Task: estimate the ωB97X-D3(BJ) result for the reactant complex of the gas-phase ligand exchange MoF5 + SiH3N(CH3)2 → Mo(N(CH3)2)F4 + SiH3F (doublet).
Answer: length of the Mo–F bond that is cleaved in the reaction 1.84 Å, Mayer bond order (MBO) of the Mo–F bond cleaved during the reaction 0.89, length of the Si–N bond that is cleaved in the reaction 1.80 Å, Mayer bond order (MBO) of the Si–N bond cleaved during the reaction 0.85, molybdenum–nitrogen distance for the bond that the reaction forms 2.26 Å and bond order (Mayer) of the Mo–N bond formed on going from reactants to products 0.46